Simulation summary

| crystal | symmetry | theory | calculated minimum direct band gap [eV] | Z factor at the valence band edge | Z<sub>CBM</sub> | calculated E<sub>gap</sub> with SO coupling [eV] | calculated minimum direct band gap with spin-orbit coupling [eV] |
|---|---|---|---|---|---|---|---|
| AgIn5Se4S4 | P-42m | GW (G0W0@r2SCAN) | 1.59 | 0.76 | 0.79 | 1.43 | 1.56 |